ordered ZnSe<sub>0.4</sub>Te<sub>0.6</sub> (No. 119) | DFT (LDA) | atomic volume: 25.5 Å^3/atom
Cu<sub>2</sub>MgGeTe<sub>4</sub> (No. 82) | DFT-PBE | atomic volume: 29.3 Å^3/atom